| Crystal | Symmetry | System | Theory | Remark | Result |
|---|---|---|---|---|---|
| Au2Pd6Pt | C2/m, monoclinic | neutral palladium vacancy (V_Pd) (next to 1 Au, 8 Pd and 3 Pt), 36 atoms per supercell, pure elements as reference | r2SCAN+rVV10 | - | formation energy 1.35 eV |
| AgGaZn2(110) surface | P4/mmm, tetragonal | 4.8-Å-thick slab | r²SCAN | - | mean distance to the nearest neighbour 2.704 Å; distance between the film's outermost nuclei 2.681 Å; shortest distance between two atoms 2.687 Å |
| SeTe2Ti3 | C2/m, monoclinic | - | rev-vdW-DF2 | doubtful: it relaxed to a cell whose proportions differ from the given one's by over 8% | formation energy -0.84 eV per atom |
| S3Se2TeZn6 | P3m1, trigonal | neutral sulfur vacancy (V_S) (site 2 of 3), supercell size: 36 atoms | B1WC | - | theoretical widest gap near the Fermi level 0.943 eV; theoretical gap between filled and empty levels 0.943 eV |